r²SCAN gives BaAgBiS3 (barium silver bismuth sulfide) (space group P2_1/m, No. 11) (remark: doubtful) a harmonic average of the effective mass of holes over crystal directions of 1.540 m_e.

HSE06+D3 gives Cl3F (space group Cmc2_1, No. 36) (at 4 GPa) a unit-cell edge length a of 6.111 angstrom, a lattice constant b of 7.695 angstrom, a lattice constant c of 6.917 angstrom, a density of 2.560 g/cc, a mean nearest-neighbour distance of 1.823 angstrom and a minimum first-shell distance around Cl of 1.678 angstrom.

PBEsol+D3 gives InSnSb (indium tin antimonide) (space group F-43m, No. 216) a wavenumber of the lowest-lying optical phonon at the Brillouin zone centre (negative if imaginary) of 71.82 cm^-1.

PBEsol predicts that MgSnO3 (magnesium tin oxide) (space group Cmcm, No. 63) has a ΔEf of -2.03 eV atom⁻¹.